DFT results

## a-In–Si–Ge–Hf–O (27.7 at.% In, 4.6 at.% Si, 3.8 at.% Ge, 1.9 at.% Hf and 62 at.% O)
r2SCAN+rVV10 results
remark: a learned potential made the glass
mass density: 6.249 g/cm^3
E: 100 GPa
mean number of nearest neighbours around a cation: 5.34
average bond length d_avg: 2.080 Å
formation energy relative to the pure elements: -2.05 eV atom⁻¹